Simulation summary

At the PW91 level, Ti₂Pt₂GeSi [R3m, rhombohedral] (-1% biaxial strain in the (11-20) plane) shows a calculated bandgap of 0.8 eV. At the PBEsol level, CSi₃O₈ [Cmmm, orthorhombic] shows an electron effective mass m* of 0.55 m₀. According to SCAN, Mg₃Pb [P6₃/mmc, hexagonal] (remark: doubtful: it includes the strain energy of another functional's geometry) has a ΔEf of -0.1 eV atom⁻¹. According to r²SCAN, RuCo₂Si₆ [Immm, orthorhombic] (at 10 GPa) has a density of states within about 0.2 eV of the Fermi energy of 0.391 states/eV per atom. At the rev-vdW-DF2 level, NbSnS₂Se₂ [P3m1, trigonal] shows an average volume per atom of 23 Å³ per atom. According to HSE06, H₁₂CuGeN₂O₆ [P1̄, triclinic] (on the lattice of H12CuSnN2O6) has a net spin moment of 0.0 μ_B/atom. According to PET-MAD-S 1.6 (machine-learned potential), Pt2Mo-type MoNi₂ (+1% biaxial strain in the (001) plane) has an average volume per atom of 12 Å³ per atom. At the r²SCAN level, ZrWO₅ [Pm, monoclinic] (+2% biaxial strain in the (001) plane) shows a unit-cell edge length a of 3.960 angstrom, a unit-cell parameter b of 3.870 angstrom, a cell length c of 6.524 angstrom, a theoretical density of 5.958 g cm⁻³, an average nearest-neighbor distance of 1.903 angstrom and a minimum first-shell coordination distance d_min of W of 1.794 angstrom. At the PET-OMat-S (machine-learned potential) level, Al₄AsSb₃ [Cm, monoclinic] (-0.75% biaxial strain in the (010) plane) shows an average volume per atom of 28 Å³ per atom. According to PET-OMat-S (machine-learned potential), Fe₃Mn [P4/mmm, tetragonal] has an average volume per atom of 11 Å³ per atom. At the LDA level, WMo3Te8 [Imm2] (+1.2% uniaxial strain along [010]) (remark: doubtful) shows a hole effective mass (harmonic mean over directions) of 1.457 m₀. At the PBE+D3(BJ) level, MgCdSn₂O₆ [R3, rhombohedral] shows an electron effective mass m* of 0.21 m₀. According to LDA, SnMgO2 [Aem2] has an electron effective mass m* of 0.37 m₀. At the PBE level, SnGe₅ [P3m1, trigonal] (at 3 GPa) shows a calculated bandgap of 0.0 eV. According to r²SCAN, a 2D sheet of Hg₂CrO₄ has an ionization energy of 7.9 eV. According to r²SCAN, CaCd₂Sb₂ [P3̄m1, trigonal] has a lowest zone-center optical phonon frequency (negative if imaginary) of 47.11 cm⁻¹.